DFT results

## Ir6Ru5Cr (space group Cmmm, No. 65)
DFT (r2SCAN) results
average volume per atom: 14 Å3/atom

## LaPd4Te2 (space group P42/mnm)
DFT (r2SCAN) results
average volume per atom: 20 Å3/atom